Computed values

alpha-Al2O3 (R-3c), Fe on Al's site, charge -1, spin 2, about C1 symmetry / HSE06 / net spin on all the Al atoms 0.01 electrons / net spin on all the Fe atoms 3.66 electrons / net spin on all the O atoms 0.33 electrons